Calculated properties

Q: What does HSE06 on r2SCAN geometries give for a Zn atom (bonded to 4 O; 2.50 Å from the defect) at interstitial H (charge -1; as a hydroxyl; nearest metals Zn at 2.5 Å, Zn at 2.6 Å, Zn at 2.6 Å, Zn at 2.7 Å and In at 2.7 Å) in a-In-Zn-O (cation ratio In:Zn = 1:5) (remark: such values missed their lab check; a learned potential made the glass; it may ionize in a larger cell; metals trap two of the electrons, and in HSE06 such forms are almost never as stable as charge +1; includes a lasting rearrangement of the glass)?
A: The quadrupole coupling C_Q of ⁶⁷Zn is -5.9 MHz.

Task: estimate the G0W0@ωB97X-D3(BJ)//ωB97X-D3(BJ) result for gaseous GaMe(PH3) (name: methyl(phosphine)gallium) (remark: not checked against measurements).
Answer: binding energy of occupied level 2 (counted from the highest, with levels of like energy grouped) 10.4 eV, binding energy of occupied level 3 (counted from the highest, with levels of like energy grouped) 12.9 eV, binding energy of occupied level 4 (counted from the highest, with levels of like energy grouped) 13.2 eV, binding energy of occupied level 5 (counted from the highest, with levels of like energy grouped) 14.3 eV, binding energy of occupied level 6 (counted from the highest, with levels of like energy grouped) 21.2 eV and binding energy of occupied level 7 (counted from the highest, with levels of like energy grouped) 21.5 eV

Q: What does PBEsol (partly with r2SCAN force constants) + T-matrix give for F$_{\mathrm{O}}$ in monoclinic Ga$_{2}$O$_{3}$ (3-fold O site, two of its bonds to octahedral Ga, q = +1) (remark: not checked against measurements; the defect's scattering is probably a little low; a charged defect's resonance can depend on the cell's size)?
A: The lowest resonant phonon-scattering frequency (sharp or broad, from the scattering phase shifts) is 6.5 THz.

Q: What does rev-vdW-DF2 give for AbC BaC-stacked ZrSSe on SnSe$_{2}$, with ZrSSe ordered Se-Zr-S from the bottom (stacking written from the bottom layer up, anion sites capitalized, lattice mismatch fully accommodated by strain) (remark: not checked against measurements; sensitive to the choice of valence shells)?
A: The energy relative to AbC AcB stacking is -11.70 meV per unit cell and the interlayer spacing between the facing atomic planes is 3.006 Å.

Task: estimate the ωB97M-V//ωB97X-D3(BJ) result for the gas-phase dissociative ionization e⁻ + Co(CO)(NO)(PMe3) → Co(CO)(NO) + PMe3⁺ + 2 e⁻ (remark: not checked against measurements; spin-contaminated).
Answer: thermochemical threshold energy at 0 K 9.32 eV

Q: What does r2SCAN with half a core hole give for an O atom (of a hydroxyl; neighbours Zn at 2.01 Å (which has 4 O), Zn at 2.01 Å (5 O), Zn at 2.04 Å (4 O); H at 0.971 Å; 0.97 Å from the defect) at interstitial H (charge +1; as a hydroxyl; nearest metals Zn at 2.2 Å, Zn at 2.3 Å, Zn at 2.5 Å, Zn at 2.7 Å and Zn at 2.7 Å) in a-In-Zn-O (cation ratio In:Zn = 1:3) (remark: such values missed their lab check; a learned potential made the glass)?
A: The shift of the onset of the O K-edge absorption (relative to the same atom without the defect) is 2.08 eV and the shift of the centroid of the O K-edge absorption (relative to the same atom without the defect) is 1.16 eV.

Q: What does rev-vdW-DF2//r2SCAN+rVV10 give for the etch step (*O)3Si(OSi(CH3)3) + HF(g) + HF(g) → (*O)2SiF(OSi(CH3)3) + *OH + HF(g) (HF breaking the Si-O back bond, with a second HF as the proton's relay) on a-SiO$_{2}$ with 2.1 OSiMe3/nm² and 2.1 OH/nm² (at the silicon atom originally bound to oxygen at 1.60, 1.60, 1.66 and 1.66 Å, with the 1.66 Å bond being cleaved, 1.45 nm² slab model) (remark: not checked against measurements; one patch of a glass that a learned potential made; one site of one small amorphous model; the reference surface relaxed to a lower form)?
A: The co-adsorption energy of both molecules before reaction (negative if bound) is -0.93 eV, the reaction energy (from the separated reactants to the separated products) is -0.75 eV, the reaction energy (from the separated reactants to the separated products, at the best site found) is -1.33 eV and the reaction energy (from the separated reactants to the adsorbed products, before desorption) is -1.26 eV.

Task: estimate the DFT (r2SCAN) result for Al$_{\mathrm{i}}$ diffusion in orthorhombic TiSi$_{2}$ (Cmcm, No. 63) (cell edges ordered a < c < b).
Answer: magnetic moment of Al (at the transition state) 0 μB, relaxation volume (at the transition state) 25.9 Å³, shortest Al-Si distance (at the transition state) 2.28 Å and shortest Al-Ti distance (at the transition state) 2.52 Å

Q: What does PBEsol on HSE06 geometries give for the Mg$_{\mathrm{Hf}}$–Ta$_{\mathrm{Hf}}$ complex in monoclinic HfO$_{2}$ (P2$_{1}$/c, No. 14) (charge -2, spin 1/2, about C1 symmetry, nucleus: O with 1 Ta at 2.02 Å and 2 Hf at 2.06 to 2.11 Å, 2.02 Å from the atom with the most spin)?
A: The isotropic ¹⁷O hyperfine coupling a is 2.81 MHz, the axial ¹⁷O hyperfine coupling b (A∥ = a + 2b) is -2.74 MHz, the quadrupole coupling eQVzz/h of ¹⁷O is -1.44 MHz and the net spin on the atom (in its Voronoi cell) is 0.036 electrons.

Q: What does r2SCAN+rVV10//rev-vdW-DF2 give for AlH$_{3}$Cl adsorbed on the Al/Cu-terminated (001) surface of η2-CuAl, indexed with b < c < a (remark: the same calculation in rev-vdW-DF2 missed its lab check)?
A: The formation energy (against Al(s), HCl(g) and H2(g)) is -3.00 eV.

Q: What does r2SCAN+rVV10 give for an N atom (in Cl3H3N2W; bonded to 2 H and N; accepting an H bond from N, donating an H bond to Cl) of the adsorbed product of the step N-WCl4* + N2H4 → N-WCl3(NHNH2)* + HCl (earlier: WCl5 binds at N-H and loses Cl as HCl) on β-Si$_{3}$N$_{4}$(0001) surface with 6.0 NH$_{2}$ and 6.0 NH groups per nm² (coverage 0.67 × 10¹⁴ cm⁻²) (remark: the product may have lower forms)?
A: The bond length N-H is 1.02 Å, the bond length N-N is 1.43 Å, the hydrogen-bond length from H to its acceptor (accepted from N) is 2.11 Å, the hydrogen-bond length from H to its acceptor (donated to Cl) is 2.39 Å and the height above the adsorbate-free surface's top heavy atom is 2.6 Å.

Q: What does HSE06-D3(BJ)//r2SCAN+rVV10 with a ωB97M-V cluster correction give for the etch step (*Si)2(*SiCl)SiCl + Cl(g) → (*Si)2SiCl2 + *SiCl• (Cl• breaking the Si-Si dimer bond; biaxially strained by -2%) on dimer-reconstructed Si(100)-(2×1) surface with each dimer atom capped by one Cl (1.14 nm² supercell) (remark: r2SCAN+rVV10 missed its lab check on barriers; a barrierless path may exist; semilocal DFT tends to lower or remove radicals' barriers; the saddle may be that of another motion)?
A: The reverse barrier is 1.29 eV.

Task: estimate the RPBE-D3(0) on r2SCAN+rVV10 geometries result for one H atom on free-standing pristine monolayer 1H-WS2 (at the transition state for passing through) (remark: bonds of the sheet break open).
Answer: net spin moment 1 μB

Q: What does DD-PBE0 on HSE06 geometries give for the Mg$_{\mathrm{Hf}}$–W$_{\mathrm{Hf}}$ complex in ordered Hf$_{0.5}$Zr$_{0.5}$O$_{2}$ (Pc, No. 7) (polar orthorhombic phase, Hf and Zr in alternate (001) planes, charge -2, spin 1, about C1 symmetry, nucleus: Zr with 7 O at 2.03 to 2.26 Å, 3.4 Å from the atom with the most spin) (remark: not checked against measurements)?
A: The quadrupole coupling eQVzz/h of ⁹¹Zr is -19.7 MHz.

Q: What does r2SCAN+rVV10 give for the band of the antisymmetric C-H stretch of CH3 bonded to N (the lower in wavenumber of 2 such; 2 modes per cell) at the reacting site after the step Hf(NMe2)4 → Hf(NMe2)3* + NMe2* on clean p(2×2)-reconstructed Ge(100) surface with asymmetric dimers (1.3 nm² surface cell) (remark: the product may have lower forms)?
A: The harmonic wavenumber of the band's lowest mode is 2996 cm-1 and the harmonic wavenumber of the band's highest mode is 3005 cm-1.

Q: What does DD-PBE0 on HSE06 geometries give for the B$_{\mathrm{Mg}}$–F$_{\mathrm{O}}$ complex in MgO (charge -1, spin 1/2, about Cs symmetry, nucleus: O with 5 Mg at 1.95 to 2.06 Å, 2.56 Å from the atom with the most spin, mean of 2 alike)?
A: The isotropic ¹⁷O hyperfine coupling a is -19.6 MHz, the axial ¹⁷O hyperfine coupling b (A∥ = a + 2b) is -3.26 MHz, the quadrupole coupling eQVzz/h of ¹⁷O is 1.49 MHz and the net spin on the atom (in its Voronoi cell) is 0.025 electrons.